First-principles data

cubic NaDyPd6O8 [Pm-3, cubic] | r2SCAN | density of states at the Fermi level 0.14 per eV per atom